First-principles data

Calculations on Sr₂Rh₅B₄ (Fmmm) with r2SCAN yield a bare plasma frequency ωpl of 3.27 eV, a Fermi velocity vF (rms) of 3.70 ×10⁵ m/s, a ρ0 × λ of 19.7 ×10⁻¹⁶ Ω m², a plasma frequency along the direction where it is lowest of 3.08 eV, a maximum plasma frequency of 3.41 eV and a ρλ along the most favorable axis of 17.9 ×10⁻¹⁶ Ω m².
Calculations on La₂Ni₂Pt₅In (P4/mbm) with r2SCAN yield a bare plasma frequency ωpl of 2.63 eV, a Fermi velocity vF (rms) of 2.51 ×10⁵ m/s, a ρ0 × λ of 21.8 ×10⁻¹⁶ Ω m², a plasma frequency along the direction where it is lowest of 2.48 eV, a maximum plasma frequency of 2.90 eV and a ρλ along the most favorable axis of 17.4 ×10⁻¹⁶ Ω m².
Calculations on CaPt2Zn3 (P6/mmm) with r2SCAN yield a bare plasma frequency ωpl of 6.17 eV, a Fermi velocity vF (rms) of 8.72 ×10⁵ m/s, a ρ0 × λ of 12.0 ×10⁻¹⁶ Ω m², a plasma frequency along the direction where it is lowest of 4.82 eV, a maximum plasma frequency of 8.24 eV and a ρλ along the most favorable axis of 7.65 ×10⁻¹⁶ Ω m².
Calculations on LaRuGe (P4/nmm) with r2SCAN yield a bare plasma frequency ωpl of 3.20 eV, a Fermi velocity vF (rms) of 3.23 ×10⁵ m/s, a ρ0 × λ of 16.4 ×10⁻¹⁶ Ω m², a plasma frequency along the direction where it is lowest of 3.03 eV, a maximum plasma frequency of 3.50 eV and a ρλ along the most favorable axis of 13.5 ×10⁻¹⁶ Ω m².
With r2SCAN, we obtain for SrZnAl3 (I-4m2) a bare plasma frequency ωpl of 4.63 eV, a Fermi velocity vF (rms) of 8.83 ×10⁵ m/s, a ρ0 × λ of 21.7 ×10⁻¹⁶ Ω m², a plasma frequency along the direction where it is lowest of 3.02 eV, a maximum plasma frequency of 5.25 eV and a ρλ along the most favorable axis of 17.6 ×10⁻¹⁶ Ω m².
Calculations on NbW₂B₄ (Immm) with r2SCAN yield a bare plasma frequency ωpl of 6.20 eV, a Fermi velocity vF (rms) of 6.91 ×10⁵ m/s, a ρ0 × λ of 9.40 ×10⁻¹⁶ Ω m², a plasma frequency along the direction where it is lowest of 5.82 eV, a maximum plasma frequency of 6.45 eV and a ρλ along the most favorable axis of 8.79 ×10⁻¹⁶ Ω m².
Calculations on MgAg (Pnma) with r2SCAN yield a bare plasma frequency ωpl of 7.17 eV, a Fermi velocity vF (rms) of 11.0 ×10⁵ m/s, a ρ0 × λ of 11.3 ×10⁻¹⁶ Ω m², a plasma frequency along the direction where it is lowest of 6.30 eV, a maximum plasma frequency of 8.14 eV and a ρλ along the most favorable axis of 9.37 ×10⁻¹⁶ Ω m².
With r2SCAN, we obtain for La₃InSn₄ (Fmm2) a bare plasma frequency ωpl of 1.70 eV, a Fermi velocity vF (rms) of 4.15 ×10⁵ m/s, a ρ0 × λ of 74.9 ×10⁻¹⁶ Ω m², a plasma frequency along the direction where it is lowest of 1.40 eV, a maximum plasma frequency of 1.93 eV and a ρλ along the most favorable axis of 62.6 ×10⁻¹⁶ Ω m².